Pb1 Pt1 U1 in P-62m
functional: BLYP+SOC
average DOS within approximately ±0.2 eV of the Fermi level: 1.776 states/eV per atom
maximum spin magnetic moment on a single atom: 2.095 μB
largest orbital moment magnitude on any atom: 2.608 μB

BaCaIrZn6 in P3m1
functional: BEEF-vdW
average DOS within approximately ±0.2 eV of the Fermi level: 0.442 states/eV per atom

B4 Hf1 Zr1 in P6/mmm
functional: OFR2
average DOS within approximately ±0.2 eV of the Fermi level: 0.103 states/eV per atom

Cu2SnGeO6 in Pmm2
functional: r2SCAN+rVV10
average DOS within approximately ±0.2 eV of the Fermi level: 0.453 states/eV per atom

Co5 Ir1 Mo2 in Amm2
functional: MS-PBEl
average DOS within approximately ±0.2 eV of the Fermi level: 0.589 states/eV per atom
spin polarization near E_F: 20.32 %
maximum spin magnetic moment on a single atom: 1.073 μB

MgY2 in I4/mmm
functional: HSE06
average DOS within approximately ±0.2 eV of the Fermi level: 0.732 states/eV per atom
mean magnitude of the group velocity on the Fermi surface: 2.879 10⁵ m/s
Hill-averaged shear modulus G_H: 33.29 GPa
VRH-averaged elastic modulus E: 79.30 GPa
elastic modulus C11: 74.51 GPa
elastic modulus C12: 28.92 GPa

Mo3 Nb1 Ti2 in R-3m
functional: PBEsol
average DOS within approximately ±0.2 eV of the Fermi level: 0.654 states/eV per atom
Hill-averaged shear modulus G_H: 65.23 GPa
VRH-averaged elastic modulus E: 175.8 GPa
elastic modulus C11: 292.4 GPa
elastic modulus C12: 158.1 GPa
elastic modulus C13: 135.3 GPa

Al3 Co1 Hf1 Ni2 Zr2 in Amm2, -2% (001) biaxial strain
functional: SOGGA
average DOS within approximately ±0.2 eV of the Fermi level: 0.657 states/eV per atom
total energy per atom referenced to zero strain: 8.863 meV/atom
half-trace of the in-plane stress tensor (compression negative): -4.844 GPa

As4 Ga1 In3 in I4/mmm
functional: LDA
average DOS within approximately ±0.2 eV of the Fermi level: 0.556 states/eV per atom

Mn2 Pb3 Sn1 in Fmm2, +1.2% (001) biaxial strain
functional: r2SCAN
average DOS within approximately ±0.2 eV of the Fermi level: 0.676 states/eV per atom
spin polarization near E_F: -39.28 %
maximum spin magnetic moment on a single atom: 3.767 μB

Se3 Ti1 in Cmcm
functional: GFN1-xTB (tight binding)
average DOS within approximately ±0.2 eV of the Fermi level: 0.235 states/eV per atom

As3 Ge1 Ti2 in P-4m2, using the Hf₂GeAs₃ cell parameters
functional: SG4
average DOS within approximately ±0.2 eV of the Fermi level: 0.427 states/eV per atom

ZrSnSSe3 in Cm, +1.6% biaxial strain in the (100) plane, other dimensions held
functional: rev-vdW-DF2
average DOS within approximately ±0.2 eV of the Fermi level: 0.299 states/eV per atom
total energy per atom referenced to zero strain: 4.818 meV/atom
half-trace of the in-plane stress tensor (compression negative): 1.724 GPa

Ta1 Te6 Zr2 in C2/m, +3% [100]/[010] shear strain
functional: r2SCAN+D3(BJ)
average DOS within approximately ±0.2 eV of the Fermi level: 0.432 states/eV per atom
total energy per atom referenced to zero strain: 1.979 meV/atom
shear stress τ: 0.714 GPa

Pd5 Zn1 in C2/m
functional: r2SCAN
average DOS within approximately ±0.2 eV of the Fermi level: 1.210 states/eV per atom

RhPdO₂ delafossite
functional: WC
average DOS within approximately ±0.2 eV of the Fermi level: 0.188 states/eV per atom
mean magnitude of the group velocity on the Fermi surface: 4.734 10⁵ m/s

Mn2SnGe in I4mm, +2% biaxial strain in the (001) plane
functional: r2SCAN-L
average DOS within approximately ±0.2 eV of the Fermi level: 0.826 states/eV per atom
mean magnitude of the group velocity on the Fermi surface: 1.255 10⁵ m/s
total energy per atom referenced to zero strain: 7.444 meV/atom
half-trace of the in-plane stress tensor (compression negative): 4.371 GPa

Cu1 Pd2 Sn4 in R-3m, +1% (11-20) biaxial strain
functional: r2SCAN+SOC
average DOS within approximately ±0.2 eV of the Fermi level: 0.357 states/eV per atom

P4 V1 in C2/c, (100) biaxial strain, ε_∥ = +1.5%, ε_⊥ = 0
functional: TM
average DOS within approximately ±0.2 eV of the Fermi level: 0.499 states/eV per atom

Hg2 Mg2 Te5 Zn1 in R3m
functional: LDA
average DOS within approximately ±0.2 eV of the Fermi level: 0.430 states/eV per atom

Ca3YPt4 in I4/mmm, -1.5% uniaxial strain along [001]
functional: optB88-vdW
average DOS within approximately ±0.2 eV of the Fermi level: 0.307 states/eV per atom

TlGaSTe in P3m1
functional: SG4
average DOS within approximately ±0.2 eV of the Fermi level: 0.106 states/eV per atom

Hf3 In2 in R-3m, under 2 GPa
functional: r2SCAN
average DOS within approximately ±0.2 eV of the Fermi level: 0.866 states/eV per atom

Ag1 S2 Tm1 in R-3m
functional: HSE06
remark: doubtful: the cells may be in different spin or electronic states, so their differences needn't come from the stated change
average DOS within approximately ±0.2 eV of the Fermi level: 1.092 states/eV per atom
spin polarization near E_F: -84.00 %
maximum spin magnetic moment on a single atom: 1.678 μB